Simulation summary

[TASK on r2SCAN geometries] arsenic-doped Si3Ge (P-4m2) containing 1.9×10²⁰ cm⁻³ of substitutional As_Si (0.521% of that sublattice), ordered alloy host, neutral periodic dopants, site surrounded by 2 Si and 2 Ge, undoped r2SCAN lattice kept, Wyckoff site symmetry mm2, no SOC (remark: the same calculation in HSE06 missed its lab check; another form is close in energy, and other methods may prefer it; the sampled k-points may miss some valleys): optical mass of the pristine host at the same free-electron density with compensating jellium = 0.445 m0, bare plasma frequency ωp of the dopant-free host with equally many electrons in jellium = 0.764 eV
[r2SCAN] beryllium-doped c-BN (F-43m) (Be on 6.25% of B sites, 5.3×10²¹ Be atoms per cm³), neutral dopants arranged periodically, fixed undoped r2SCAN cell, without spin-orbit interaction (remark: the same calculation in HSE06 missed its lab check): Drude effective mass for an equal density of holes in the rigid bands of the undoped host = 0.758 m0, unscreened plasma energy of the undoped host in the rigid-band approximation at the same hole concentration = 3.11 eV
[r2SCAN] tin-doped c-BN (F-43m) (Sn on 6.25% of B sites, 5.3×10²¹ Sn atoms per cm³), neutral dopants arranged periodically, fixed undoped r2SCAN cell, without spin-orbit interaction (remark: the same calculation in HSE06 missed its lab check): electron effective mass from the plasma frequency (undoped host, rigid bands, same n) = 0.481 m0, unscreened Drude plasma frequency of the pure host with equivalent rigid-band electron doping = 3.90 eV
[TASK on r2SCAN geometries] GaAlAs2 (P-4m2) with Cd on 6.25% of the Al sites (6.8×10²⁰ cm⁻³), ordered alloy, periodic array of neutral dopants, at the undoped r2SCAN lattice, no spin-orbit coupling (remark: the same calculation in HSE06 missed its lab check): Drude effective mass for an equal density of holes in the rigid bands of the undoped host = 0.479 m0, unscreened plasma energy of the undoped host in the rigid-band approximation at the same hole concentration = 1.40 eV
[TASK on r2SCAN geometries] carbon-doped c-BN (F-43m) (C on 6.25% of N sites, 5.3×10²¹ C atoms per cm³), neutral dopants arranged periodically, fixed undoped r2SCAN cell, without spin-orbit interaction (remark: the same calculation in HSE06 missed its lab check): Drude effective mass for an equal density of holes in the rigid bands of the undoped host = 0.723 m0, unscreened plasma energy of the undoped host in the rigid-band approximation at the same hole concentration = 3.18 eV